Zr2Cd [P63/mmc] by DFT-PBEsol => density of states N(E) averaged over approximately E_F ± 0.2 eV 1.505 states/eV per atom, Drude plasma energy ħω_p averaged over directions 3.353 eV, basal-plane Drude plasma energy ħω_p 3.074 eV, free-carrier plasma energy in the c direction 3.850 eV, ρ_0λ averaged over transport directions 12.35 10⁻¹⁶ Ω m², basal-plane ρλ 14.32 10⁻¹⁶ Ω m²
ordered Cd0.6Hg0.4S [#160] by DFT-r2SCAN (remark: without LO-TO splitting) => highest phonon wavenumber at q = 0 (without LO–TO splitting) 293 cm^-1
chalcopyrite silver gallium selenide by DFT (LDA) => ΔE_f -0.40 eV atom⁻¹ [experimental value: formation enthalpy -239.4 kJ/mol (298 K, EMF)]
RbKLi2Se2 [P4mm] by DD-r2SCANH => theoretical E_gap 4.35 eV
PbAl2HfSe6 [R-3] by DFT-PBEsol => incompressibility 42 GPa
intermetallic La2PtAu [#166] by AM05 => ΔE_f -0.85 eV atom⁻¹
NiZn2Si (nickel zinc silicide) [#139] by DFT-r2SCAN => V/N 12.5 Å^3/atom
Mg2AlBiO6 (magnesium aluminum bismuth oxide) [#146] by DFT-HSE06 => theoretical minimum direct energy gap 3.151 eV